First-principles data

1. Pb3Zr5Se (space group P63/mcm), substitutional P impurity at the Se site, 1 in 4: DFT-LDA (remark: doubtful: it includes the strain energy of another functional's geometry) energy of substitution -0.4 eV
2. cubic barium silicide, substitutional Na impurity at the Si site, 1 in 16: SevenNet-0+D3(BJ) (machine-learned potential) energy of substitution 0.9 eV
3. Al2Ga5As5Sb2 (space group P1), substitutional Hg impurity at the Ga site (site 1 of 5), 1 in 10: GGA-PBEsol (remark: doubtful) energy of substitution 1.1 eV
4. In5CoLa (space group P4/mmm), substitutional Mn impurity at the Co site, 1 in 4: HSE (remark: doubtful: it includes the strain energy of another functional's geometry) energy of substitution -1.4 eV
5. HgAg2GeSe2Te2 (space group C2), substitutional Ga impurity at the Hg site, 1 in 4: SevenNet-0 (machine-learned potential) energy of substitution -0.6 eV
6. SnCu4Sb (space group F-43m), substitutional Mg impurity at the Sn site, 1 in 4: PET-OMat-S (machine-learned potential) energy of substitution -1.1 eV
7. Zr4O (space group R-3), substitutional Cl impurity at the O site (site 1 of 2), 1 in 6: MACE-MPA-0 (machine-learned potential) energy of substitution 4.6 eV
8. TiZnSiO5 (space group Cc), substitutional Al impurity at the Si site, 1 in 4: HSE energy of substitution 2.5 eV
9. Sn2Pb8Se5Te5 (space group P1), substitutional S impurity at the Te site (site 2 of 5), 1 in 10: r²SCAN (remark: doubtful: it includes the strain energy of another functional's geometry) energy of substitution -0.1 eV
10. C15 TiCo2 (space group Fd-3m), Ga substituting for Ti, 1 in 8: DFT-LDA (remark: doubtful: it includes the strain energy of another functional's geometry) energy of substitution 0.5 eV
11. W3TaS3Se5 (space group P1), substitutional Bi impurity at the W site (next to 1 S and 5 Se), 1 in 6: HSE06+D3(BJ) (remark: doubtful: it includes the strain energy of another functional's geometry) energy of substitution 5.6 eV
12. copper (space group Fm-3m), Ga on a lattice site, 1 in 27: DFT-LDA (remark: doubtful: it includes the strain energy of another functional's geometry) energy of substitution -0.5 eV
13. AgCoZr4 (space group P4/mcc), substitutional Nb impurity at the Zr site, 1 in 16: optB88-vdW (remark: doubtful: it includes the strain energy of another functional's geometry) energy of substitution 0.5 eV
14. CdCu2GeTe4 (space group I-42m), substitutional Cr impurity at the Cu site, 1 in 8: PET-OMat-S (machine-learned potential) energy of substitution 0.9 eV
15. Pd2Ta (space group Immm), substitutional Sb impurity at the Pd site, 1 in 18: GGA-PBEsol energy of substitution 0.7 eV
16. coesite (silicon dioxide) (space group C2/c), substitutional Zn impurity at the Si site (site 1 of 2), 1 in 8: WC (remark: doubtful: it includes the strain energy of another functional's geometry) energy of substitution 9.0 eV
17. Ga4NP2As (space group Cm), substitutional Si impurity at the N site, 1 in 4: HSE (remark: doubtful: it includes the strain energy of another functional's geometry) energy of substitution 1.1 eV
18. AuLuSi (space group P-6m2), substitutional Ge impurity at the Si site, 1 in 8: PET-OMAD-S (machine-learned potential) energy of substitution -0.3 eV
19. FeCo3Ga4 (space group P4/mmm), Sn substituting for Ga (next to 4 Co and 4 Fe), 1 in 16: PET-OMat-S (machine-learned potential) energy of substitution 1.0 eV
20. palladium (space group Fm-3m), vanadium on a lattice site, 1 in 27: GGA-PBEsol energy of substitution -1.8 eV
21. ZnNaK2F6 (space group I4/m), substitutional Sr impurity at the K site, 1 in 6: HSE energy of substitution -7.2 eV
22. BaHBr2 (space group P2/m), substitutional Eu impurity at the Ba site (10-fold site), 1 in 8: GGA-PBEsol energy of substitution 0.8 eV
23. full-Heusler GaMnCo2, substitutional Sb impurity at the Mn site, 1 in 8: r²SCAN energy of substitution 1.2 eV
24. Ta3Nb3W2C4 (space group P3m1), P substituting for C (next to 3 Nb and 3 W), 1 in 16: r²SCAN+SOC (remark: doubtful: it includes the strain energy of another functional's geometry) energy of substitution 1.9 eV
25. Al5CuTi (space group R3m), substitutional vanadium impurity at the Ti site, 1 in 4: GGA-PBEsol energy of substitution 0.4 eV
26. Hf3Zr3VBi2 (space group P31m), Ti substituting for Zr, 1 in 9: mBEEF (remark: doubtful: it includes the strain energy of another functional's geometry) energy of substitution 0.5 eV
27. post-perovskite MgGeO3 (space group Cmcm), Pt substituting for Ge, 1 in 6: vdW-DF-C09 (remark: doubtful: it includes the strain energy of another functional's geometry) energy of substitution 2.9 eV
28. Al2Ag2STe3 (space group C2), substitutional Br impurity at the S site, 1 in 4: r²SCAN energy of substitution 2.0 eV
29. Pb3Zr5Sb (space group P63/mcm), substitutional In impurity at the Pb site, 1 in 12: HSE energy of substitution 0.1 eV
30. Ni7W (space group P-6m2), substitutional Co impurity at the Ni site (site 3 of 3), 1 in 21: r²SCAN (remark: doubtful: a missing or small moment may come from starting with too little spin, or none) energy of substitution 0.4 eV
31. Ga6CoBa (space group P4/mmm), substitutional Cu impurity at the Co site, 1 in 4: HSE energy of substitution -0.9 eV
32. SnRuU (space group P31m), substitutional In impurity at the Sn site, 1 in 9: AM05 (remark: doubtful: it includes the strain energy of another functional's geometry) energy of substitution 0.7 eV